Computed values

## CaSeO₄ (calcium selenate) (space group I4̄)
DFT-PBEsol results
formation energy: -1.6 eV/atom
lab value: CaSeO4 (phase not stated): formation enthalpy = -265.25 kcal/mol (298 K)

## Al1 Cu2 Ta1 (space group P4/mmm)
DFT-PBEsol results
formation energy: 0.0 eV/atom

## C1 Ga2 N1 Zr4 (space group P3̄m1)
LAK results
remark: doubtful: it includes the strain energy of another functional's geometry
formation energy: -1.0 eV/atom

## Zr2SSe2Te (space group Cm)
DFT (LDA) results
remark: doubtful: it includes the strain energy of another functional's geometry
formation energy: -1.3 eV/atom

## Mg2 S3 Te1 Zn2 (space group P3m1)
hybrid DFT (HSE06) results
formation energy: -1.1 eV/atom

## Ag1 C1 F3 O3 S1 (space group R3̄)
HSE06+D3(BJ) results
formation energy: -1.3 eV/atom

## Ag1 Au1 La4 Rh4 (space group C2/m)
DFT (r2SCAN) results
formation energy: -0.7 eV/atom

## LiCd2AlSe4 (space group I-42m)
r²SCAN+D3(BJ) results
formation energy: -1.0 eV/atom

## Na1 O3 Ru1 (space group R3̄c)
DFT (r2SCAN) results
formation energy: -1.4 eV/atom

## N2 O3 Zr3 (space group Cmcm)
DFT-PBEsol results
formation energy: -2.7 eV/atom

## Mg1 Na1 O2 Rb1 (space group C2/c)
r²SCAN+D3(BJ) results
formation energy: -2.0 eV/atom

## Ta1 W2 (space group Fd3̄m)
PET-MAD-S 1.6 (machine-learned potential) results
formation energy: 0.0 eV/atom

## Mg1 O4 Te1 (space group I4̄)
DFT (r2SCAN) results
formation energy: -1.5 eV/atom

## Hg1 Mo1 Ru1 (space group I4mm)
DFT-PBEsol results
formation energy: 0.2 eV/atom

## Li1 S1 Te1 Y1 (space group R3̄m)
r²SCAN+D3(BJ) results
formation energy: -1.9 eV/atom

## La₂Te₃ (lanthanum sesquitelluride) (space group R3̄c)
DFT (r2SCAN) results
formation energy: -1.8 eV/atom
lab value: La2Te3 (I-43d): formation enthalpy = -724 kJ/mol (298 K)

## Y6Hg2AlIn3 (space group I4mm)
DFT (LDA) results
remark: doubtful: it includes the strain energy of another functional's geometry
formation energy: -0.6 eV/atom

## Bi1 In1 Lu2 O6 (space group R3)
DFT (r2SCAN) results
formation energy: -2.6 eV/atom

## Mn3 Pb1 (space group P6₃/mmc)
DFT (r2SCAN) results
remark: doubtful
formation energy: 0.1 eV/atom

## Ba1 Ge1 Si1 Zn2 (space group Imm2)
DFT (LDA) results
formation energy: -0.3 eV/atom

## ZnAlPTe (space group R3m)
DFT-PBEsol results
formation energy: -0.4 eV/atom

## Ni4 Ru1 (space group R3̄m)
DFT (r2SCAN) results
formation energy: 0.1 eV/atom

## Cu1 Hg7 (space group Fmmm)
WC results
remark: doubtful: it relaxed to a cell whose proportions differ from the given one's by over 8%
formation energy: 0.0 eV/atom

## Ag1 Al1 Pt1 Ru1 (space group F4̄3m)
TM results
formation energy: -0.1 eV/atom